First-principles data

DFT-r2SCAN run on Al16Ir7Mg6 (Fm-3m, cubic) finished: density = 6.93 g/cm³, energy relative to competing phases = -32 meV/atom, atomisation energy per atom = 4.75 eV atom⁻¹, Fermi-level density of states = 0.40 per eV per atom